Simulation summary

3C-SiC crystal (F-43m) with 1.8×10²¹ tellurium atoms per cubic centimeter incorporated on 3.7% of its silicon sites, periodic array of neutral dopants, at the undoped r2SCAN lattice, site symmetry -43m, no spin-orbit coupling by HSE06 on r2SCAN geometries (remark: this method missed its lab check; another form is close in energy, and other methods may prefer it; the Fermi level is uncertain) → E_F relative to the VB edge 3.107 eV
3C-SiC crystal (F-43m) with 1.8×10²¹ antimony atoms per cubic centimeter incorporated on 3.7% of its silicon sites, periodic array of neutral dopants, at the undoped r2SCAN lattice, no spin-orbit coupling by DFT-r2SCAN (remark: the same calculation in HSE06 missed its lab check) → E_F relative to the VB edge 2.395 eV, m*_opt (electrons) 0.383 mₑ, unscreened plasma energy ħω_p 2.54 eV
Ia-3 In2O3 with 9.5×10²⁰ Sn atoms/cm³ occupying 3.12% of the In positions, periodic array of neutral dopants, site beside 6 O, at the undoped r2SCAN lattice, site symmetry -3, no spin-orbit coupling by HSE06 on r2SCAN geometries (remark: this method missed its lab check; another form is close in energy, and other methods may prefer it) → E_F relative to the VB edge 3.663 eV, blue shift of the absorption edge 1.088 eV, m*_opt (electrons) 0.370 mₑ, unscreened plasma energy ħω_p 1.89 eV
GaN (P63mc) with S on 1.39% of the N sites (6.1×10²⁰ cm⁻³), periodic array of neutral dopants, at the undoped r2SCAN lattice, no spin-orbit coupling by TASK on r2SCAN geometries (remark: the same calculation in HSE06 missed its lab check) → E_F relative to the VB edge 3.922 eV, blue shift of the absorption edge 1.066 eV, m*_opt (electrons) 0.365 mₑ, unscreened plasma energy ħω_p 1.52 eV